DFT results

We ran r²SCAN on orthorhombic IrPtGa<sub>3</sub> in Pnc2, orthorhombic and found that its average volume per atom is 16 Å3/atom.
We ran r2SCAN+rVV10 on orthorhombic Mg<sub>3</sub>CdSb<sub>8</sub> in C222, orthorhombic (temperature: 300) and found that its max. principal κ<sub>L</sub> (300 K, BTE, r2SCAN) is 2.61 W/mK, its average lattice thermal conductivity κ<sub>L</sub> at 300 K without isotope scattering (Boltzmann transport equation, r2SCAN) is 2.14 W/mK, its r2SCAN BTE 4ph share of heat-carrying phonon scattering at T = 300 K is 11.7 %, its r2SCAN BTE mean free path Λ<sub>50</sub> at 50% thermal conductivity accumulation at 300 K is 59.3 nm, its lattice thermal conductivity along the a axis at 300 K from the Boltzmann transport equation with r2SCAN is 2.15 W/mK and its lattice thermal cond. κ<sub>latt</sub> ∥ b (T = 300 K, r2SCAN, Boltzmann eq.) is 1.59 W/mK.